Computed values

When Ti<sub>4</sub>GaC<sub>2</sub>Se(11-20) (P-6m2, #187) (6.3 Å film) is calculated with r2SCAN, the surface energy is 2.12 J m-2. When Lu substituting for La in LaCN2F (Cmcm) (1 in 6) is calculated with HSE06, the a-axis length is 3.758 Å, the lattice parameter b is 8.954 Å, the lattice parameter c is 7.738 Å, the mean distance between the dopant and its 9 nearest neighbours is 2.509 Å and the relative change in mean atomic volume is -1.782 %.